First-principles data

DFT-r2SCAN run on cubic scandium trialuminide (Pm-3m, no. 221), interstitial F (F_i), F at its preferred site, with 3 Al and 1 Sc in its coordination shell finished: q_Bader(F) = -1.10 e, fluorine atomic volume V from Bader partitioning = 10.4 Å^3
transition-state theory on rev-vdW-DF2//r²SCAN+rVV10 run on clean Cu(111), reaction C2H5S* + H2O → EtSH + OH* at a full inhibitor layer of ethanethiol (bound by EtSH → C2H5S* + ½ H2; 6.1 per nm²), A = 1.48 nm², P = 10 Pa (remark: r2SCAN+rVV10 missed its lab check on layers' densities and losses; a lower path may exist) finished: Arrhenius activation energy for reaction from the adsorbed state (250 °C) = 0.88 eV, log10 of the surface reaction rate constant relative to the adsorbed state, k in s⁻¹, T = 250 °C = 0.7, log10 of the reverse rate constant in s⁻¹ at 250 °C = 12.8, log10 of the reactive uptake coefficient at 250 °C = -14.9
optB88-vdW//rev-vdW-DF2 run on surface reaction SiH2CH3* → SiHCH3* + H* on the Si-terminated IrSi(011) surface (axes b < a < c) (remark: the same calculation in rev-vdW-DF2 missed its lab check; no saddle was found on the path) finished: energy barrier of the proposed pathway from the adsorbed reactant = 0.25 eV
r²SCAN on HSE06 geometries run on zinc-blende SiGe (F-43m), P on Ge's site next to a vacancy of Si, an ordered alloy, charge 0, spin 1/2, about Cs symmetry, nucleus: Ge with 4 Si at 2.40 to 2.41 Å, 3.99 Å from the atom with the most spin, mean of 2 alike (remark: the isotropic part lacks core polarization) finished: ⁷³Ge Fermi contact hyperfine interaction = -11.5 MHz, ⁷³Ge anisotropic hf coupling A_aniso (A∥ = A_iso + 2A_aniso) = -2.29 MHz
rev-vdW-DF2 run on NiCp adsorbed on Ni(111) (remark: this method missed its lab check) finished: ΔEf (vs. Ni(s), CH4(g), H2(g)) = 5.19 eV
r²SCAN+rVV10 run on 180° domain wall of (110) orientation in Hf0.75Zr0.25O2 in its polar orthorhombic Pca2_1 structure, a twin that exchanges a and b, by the operation (b,a,-c), cations ordered with one Zr in each 12-atom cell (remark: not checked against measurements) finished: calculated E_gap (of a single domain, on the supercell's k-mesh) = 4.71 eV, calculated E_gap (with the walls, on the supercell's k-mesh) = 4.47 eV, ΔE_VBM relative to a single domain = 0.18 eV, conduction-band edge shift relative to a single domain = -0.05 eV
r²SCAN+rVV10 run on trimethylsilylated α-cristobalite SiO2(101) (2.4 OSiMe3/nm², 2.4 OH/nm²), N atom (in N2O; bonded to N, and to C of the surface; accepting an H bond from O) of reacted N2O (turned into CH3N2O (with CH3 from the slab, on Si)), areal coverage of 0.61 per square nanometer (remark: one of several forms of this termination; other products may be lower) finished: r(N-N) = 1.23 Å, nitrogen–carbon bond distance to the surface = 1.46 Å, H···A contact length of the accepted hydrogen bond (D = O) = 2.38 Å, height above the topmost non-hydrogen atom of the adsorbate-free surface = -0.8 Å
r²SCAN+rVV10 run on tetragonal (P42/nmc) phase of Hf0.5Zr0.5O2 doped with Mg on 6.25% of cation sites, with 3.12% of the O sites vacant for charge compensation, coherent with the (111) plane of the polar phase at 0% biaxial strain, in its own most stable orientation, one SQS supercell (Hf15Zr15Mg2O62) (remark: the tetragonal cell is distorted, and is tetragonal only on average) finished: mean atomic charge of Mg from Bader analysis = 1.77 e, mean atomic charge of Hf from Bader analysis = 2.73 e, mean atomic charge of Zr from Bader analysis = 2.70 e, mean atomic charge of O from Bader analysis = -1.37 e
HSE06 (relaxed in HSE06) run on N on O's site in amorphous In-Ga-Zn oxide (In:Ga:Zn = 1:3:2), at an O site originally bonded to Ga at 1.87 Å, In at 2.07 Å, In at 2.07 Å (remark: a learned potential made the glass; not checked against measurements, and a related check on crystals missed; one site in one model) finished: donor ionization energy (0/+1) = 1.95 eV, trap depth Ec − Et (-1/0) = 0.65 eV, trap level Et − Ev (-1/+1) = 1.58 eV, trap level Et − Ev (0/+1) = 0.93 eV, acceptor ionization energy (-1/0) = 2.23 eV
r²SCAN on r²SCAN+rVV10 geometries run on clean Co(0001), surface Co atom (bonded to 9 Co, and to C of the adsorbate; level with the adsorbate-free surface's top heavy atom) beside reacted PhSH (split into C6H5S (on Co) and H (on Co)), areal coverage of 1.19 per square nanometer (remark: other products may be lower) finished: Bader atomic charge q(Co) in the electronic ground state = 0.20 e, Bader charge on core-ionised Co, counting the hole's positive charge = 0.06 e, ground-state spin moment on the cobalt atom = 1.73 μ_B, Co atomic spin moment (core-hole state) = 0.34 μ_B
rev-vdW-DF2 on r²SCAN+rVV10 geometries run on single Mn atom on Te-deficient freestanding monolayer 1H-MoTe2, one Te atom removed from the top surface (remark: not checked against measurements; the path didn't fully converge; assumes that the spin changes freely; leaving the opening costs more) finished: Ea for penetration of the sheet from above, from the landing site = 1.38 eV, through-layer migration barrier for an atom landing on the lower face, relative to its landing site = 1.38 eV
LAK on r²SCAN geometries run on Si-substituted β-Ga2O3 (C2/m, Si on Ga sites, Si/(Si+Ga) = 8.33 at.%, 3.2×10²¹ cm⁻³), periodically repeated neutral dopants, site with 4 O neighbors, r2SCAN lattice constants of the pristine host, no SOC (remark: not checked against measurements) finished: Fermi level relative to the conduction band minimum in the rigid-band model of the undoped host with the same number of electrons = 1.880 eV, DOS at the Fermi level in the rigid-band approximation (undoped host, same electron density) = 3.6e+21 per eV per cm³